Computed values

## beta-V2O5 (P21/m), sheet, 2 layers
rev-vdW-DF2 results
electron affinity: 7.52 eV
measured: V2O5 (Pmmn): electron affinity 6.46 eV